First-principles data

| crystal | symmetry | case | functional | remark | result |
|---|---|---|---|---|---|
| a-In–Ga–Zn–O with cation ratio In:Ga:Zn = 3:2:1 | - | O atom (bonded to 2 In and 1 Ga; to 3 In without the defect; 2.74 Å from the defect) at an O vacancy holding two H (charge 0; as two H on metals; the missing O was bonded to 2 In, 1 Ga and 1 Zn; nearest metals Zn at 1.7 Å, Ga at 2.0 Å, In at 2.8 Å, In at 2.8 Å and In at 3.2 Å) | DFT (r2SCAN) | such values missed their lab check; a learned potential made the glass; includes a lasting rearrangement of the glass | ¹⁷O quadrupole coupling C_Q (eQV_zz/h) 5.53 MHz; quadrupolar asymmetry parameter ηQ 0.20 |
| Sn at the Σ7(321)[-111] symmetric tilt GB in bcc Mo | - | occupying Mo lattice sites, 5.38 solutes per nm² | LAK + Landauer transport | the same calculation in r2SCAN missed its lab check on pure metals' clean boundaries; the solute changed the boundary's structure; may not be converged | ΔγGB (specific resistance change from the clean GB) 0.364 fΩ m²; areal resistance 1.17 fΩ m²; ⟨R⟩, average electron reflection probability 57.2 %; G/A (Landauer) 0.4909 ×10¹⁵ S/m² |
| trinickel silicide | Pm-3m, No. 221 | scandium substitutional on silicon (Sc(Si)), chemical-potential range limited by precipitation of the pure elements or by vacancies forming spontaneously, without other compounds as competing phases | DFT (r2SCAN) | not checked against measurements | defect formation energy of dissolved Sc, Ni-rich chemical potentials, bulk Sc reference -1.07 eV; defect formation energy of dissolved Sc, Si-rich chemical potentials, bulk Sc reference 0.67 eV |
| a-In–Ga–Zn–O with cation ratio In:Ga:Zn = 2:1:2 | - | O atom (bonded to 2 In and 1 Zn at 1.87 to 2.08 Å), defect-free quenched configuration #6 | r2SCAN with semicore states | such values missed their lab check; a learned potential made the glass | ¹⁷O quadrupole coupling C_Q (eQV_zz/h) 4.46 MHz |